Calculated properties

[G0W0@ωB97X-D3(BJ)//ωB97X-D3(BJ)] gaseous Rh(NH3), name: amminerhodium (remark: not checked against measurements): binding energy of occupied level 1 (counted from the highest, with levels of like energy grouped) = 5.5 eV, binding energy of occupied level 2 (counted from the highest, with levels of like energy grouped) = 6.5 eV, binding energy of occupied level 3 (counted from the highest, with levels of like energy grouped) = 6.5 eV, binding energy of occupied level 4 (counted from the highest, with levels of like energy grouped) = 6.9 eV, binding energy of occupied level 5 (counted from the highest, with levels of like energy grouped) = 7.2 eV, binding energy of occupied level 6 (counted from the highest, with levels of like energy grouped) = 8.0 eV
[r2SCAN+rVV10] a 4-atom Bi cluster on bare GaN(10-10), lowest form found, unreacted with the surface (remark: this method missed its lab check): binding energy per atom against isolated adatoms (positive if bound) = 0.85 eV, energy to detach one atom as an isolated adatom = 1.66 eV, binding energy per atom against free atoms (positive if bound) = 2.95 eV, energy to split into adsorbed clusters of 2 and 2 atoms = 0.79 eV
[LDA] polar orthorhombic (Pca21) Hf0.5Zr0.5O2 with Mg on 6.25% of the cation sites and compensating vacancies on 3.12% of the O sites, (111) film at +2% biaxial strain, one quasi-random Hf15Zr15Mg2O62 cell, lowest unconstrained path found for polarization reversal in 32 formula units (remark: not checked against measurements): switching barrier = 12.3 meV per formula unit
[r2SCAN] amorphous multicomponent oxide with In, Ga and Zn cations in a mole ratio of 5:1:3, In atom (with a share of the trapped electrons; neighbours O at 2.11, 2.19, 2.20 and 2.22 Å; nearest metal In at 2.96 Å; 1.9 Å from the defect) at an O vacancy (charge 0; the missing O was bonded to 4 In; nearest metals In at 1.8 Å, In at 1.9 Å, In at 1.9 Å, In at 3.6 Å and In at 3.7 Å) (remark: not checked against measurements; a learned potential made the glass; with the core hole its sign may differ): initial-state In 1s binding-energy shift (relative to its element's mean in the defect-free film) = 0.43 eV, initial-state In 1s binding-energy shift (relative to the same atom without the defect) = 0.66 eV
[harmonic transition-state theory on r2SCAN+rVV10//rev-vdW-DF2] Ir(acac)(CO)2* → Ir(acac)(CO)* + CO* on Ir(111) with 11.2 Al per nm² preadsorbed, 1.61 nm² cell, acac: acetylacetonate (remark: the same calculation in rev-vdW-DF2 missed its lab check on clean surfaces' barriers; the surface itself rearranges; a bond is so stretched that an adsorbate may be little more than its pieces; the layer rearranges into a higher form than its reference, and a lower one may exist; it may split as it lands; the search may have missed a lower arrangement of the layer; a lower path, on which other bonds change too, may exist; DFT didn't follow the whole path; may be too fast, as any rise to the separated fragments isn't counted): log10 of the forward rate constant in s⁻¹ (200 °C) = 5.4, log10 of the forward rate constant in s⁻¹ (300 °C) = 6.7, log10 of the forward rate constant in s⁻¹ (400 °C) = 7.7
[r2SCAN-D4/SMD//B3LYP-D4] aqueous cleavage of the Si-Si bond of Si(OH)F-Si on an edge of a ten-atom cage cut from silicon and capped with H, as on a (100) face (a cluster model of silicon) by acid hydrolysis with H3O⁺, with 3 extra explicit water molecules and 1 M etchant, via a direct route with no adduct, other than the lowest route identified (remark: this method missed its lab check; probably too high, as the hydronium must stay beside the bond): Gibbs energy barrier at 25 °C (largest rise from the reactants or any minimum reached first) = 125.3 kJ/mol
[r2SCAN+rVV10 in VASP] cluster of 4 Fe atoms on freestanding single-layer MoS2 with one S vacancy per 16 top-layer S sites, most stable cluster geometry obtained, surface reaction not included (remark: this method missed its lab check; rests on an intact structure that is metastable against reacting with the surface): binding energy per atom against free atoms (positive if bound) = 3.43 eV
[ωB97X-D3(BJ)] gaseous Hf(NHMe)(NMe2)3⁻, doublet, anion of: tris(dimethylamido)(methylamido)hafnium (remark: the ion is at best metastable): shortest Hf-N distance (center to ligand) = 2.095 Å, longest Hf-N distance (center to ligand) = 2.130 Å, smallest N-Hf-N angle = 95 degrees, largest N-Hf-N angle = 159 degrees
[r2SCAN] amorphous multicomponent oxide with In, Ga and Zn cations in a mole ratio of 1:4:1, O atom (bonded to 2 In and 1 Ga; to 2 In, 1 Ga and 1 Zn without the defect; 2.51 Å from the defect) at an O vacancy (charge +2; the missing O was bonded to 1 In and 3 Ga; nearest metals Ga at 2.1 Å, Ga at 2.2 Å, Ga at 2.3 Å, In at 2.5 Å and Ga at 3.1 Å) (remark: such values missed their lab check; a learned potential made the glass; includes a lasting rearrangement of the glass): quadrupole coupling C_Q of ¹⁷O = 6.47 MHz, field-gradient asymmetry η = 0.66
[HSE06 on r2SCAN+rVV10 geometries] monoclinic (P21/c) HfO2 with Y on 6.25% of the cation sites and compensating vacancies on 1.56% of the O sites, clamped to the polar phase's (111) plane at +3% biaxial strain, in its own lowest orientation, one quasi-random Hf30Y2O63 cell (remark: not checked against measurements): energy relative to the polar Pca21 film = -35.8 meV per formula unit
[r2SCAN] theta-Al2O3, interstitial N diffusion, path: the lowest for long-range travel along one line, charge -3 (remark: a rival form or path lies close; it may have changed its form; not checked against measurements): migration barrier at -2% biaxial strain in the (001) plane = 1.409 eV
[HISS] zinc-blende GaP (F-43m), Ir on Ga's site, net spin 0 μB at charge +2 and 1 μB at charge +1: mass-weighted displacement ΔQ between the charge states (+2/+1) = 2.11 amu^½ Å, largest displacement of an atom between the charge states (+2/+1) = 0.13 Å